Calculated properties

r²SCAN+rVV10 run on amorphous LaAlO3, reaction La-O + H2 → La-H + H-O of one molecule with one La-O bond, at one 2.79 Å bond picked for a low transition state, with the attacked La bonded to 6 O, and the leaving O to 4 La at angles of 87°, 127° and 130° to the bond (remark: this method missed its lab check on reaction energies; a learned potential made the glass; other bonds change too; the search is unsure in glasses with a metal; the attacked bond doesn't fully break) finished: G(products) − G(reactants) at 25 °C with each gas at 1 bar = 0.52 eV, G(products) − G(reactants) at 400 °C with each gas at 1 bar = 1.03 eV, G(products) − G(reactants) at 900 °C with each gas at 1 bar = 1.73 eV
r²SCAN+rVV10 run on organosilicate glass (SiCOH) with one methyl group to three Si (modelled as Si30C10O55H30), reaction Si-CH3 + CH3OH → Si-OCH3 + CH4 of one molecule with one Si-CH3 bond, at one 1.84 Å bond picked for a low transition state, with the attacked Si bonded to 3 O and 1 C, and the leaving C to 3 H and 1 Si at angles of 110°, 111° and 112° to the bond (remark: this method missed its lab check on reaction energies; the glass is a bond-switching model) finished: change in Gibbs free energy for reaction plus byproduct release to the gas at 1 bar per gaseous species and 25 °C = -1.27 eV, change in Gibbs free energy for reaction plus byproduct release to the gas at 1 bar per gaseous species and 400 °C = -1.14 eV, change in Gibbs free energy for reaction plus byproduct release to the gas at 1 bar per gaseous species and 900 °C = -0.97 eV